Crystal, Symmetry, System, observed, Functional, Remark, Result
orthorhombic ordered Mg₀.₂Cd₀.₂Zn₀.₆O, "Imm2, orthorhombic", -, -, DFT (PBEsol), -, volume 12.6 Å³ per atom
rhombohedral Sn₂HfSiO₆, "R3, rhombohedral", -, -, r2SCAN+rVV10, -, mean electron effective mass 0.96 electron masses
orthorhombic WFe₄, "Fmmm, orthorhombic", -, -, DFT (PBEsol), doubtful: it relaxed to a cell whose proportions differ from the given one's by over 8%, density of states within about 0.4 eV of the Fermi level 0.796 states/eV per atom; spin polarisation near the Fermi level 16.89 %; highest zone-centre vibration of the computed cell 303.8 cm⁻¹; largest spin moment on one atom 2.484 μB
tetragonal LiSc₂AuO₂Te₂, "P4̄m2, tetragonal", -, -, MACE-MPA-0 (machine-learned potential), -, volume 18.2 Å³ per atom
L12 Ni3Co, Pm-3m, "+2.4% biaxial strain in the (001) plane, other dimensions held", -, SOGGA, -, lowest optical phonon at the zone centre (negative if imaginary) 188.3 cm⁻¹
monoclinic In₂HgTe₂, "P2₁/m, monoclinic", -, -, DFT (PBEsol), -, volume 29.7 Å³ per atom
Ag2CrO2, P-3m1, -, -, r2SCAN+rVV10, -, formation energy -1.36 eV per atom
chalcopyrite cadmium germanium phosphide, "I4̄2d, tetragonal", ε_biax = -0.5% in the (001) plane, unstrained CdGeP2 (I-42d): band gap 1.8 eV (0 K), r2SCAN meta-GGA, -, calculated smallest direct gap 1.287 eV